DFT results

Crystal	Space group	Functional	Result
rhombohedral Pt3SiGe4	No. 160	PBEsol	near-Fermi-level density of states (DOS, window half-width ≈ 0.2 eV) 0.398 states/eV per atom
WRu3In2	P4/mmm	r²SCAN	D_calc 12.47 g/cc; average nearest-neighbour interatomic distance 2.698 angstrom; unit cell dimension a 3.146 angstrom; lattice constant c 9.637 angstrom; mean Ru-site bond distance (CN = 12) 2.867 angstrom
trigonal Sn2AuIn2	No. 156	HSE06	calculated Eg 0.00 eV
In4LaCd	P4/mmm	PBEsol	average volume per atom 25.6 Å³/atom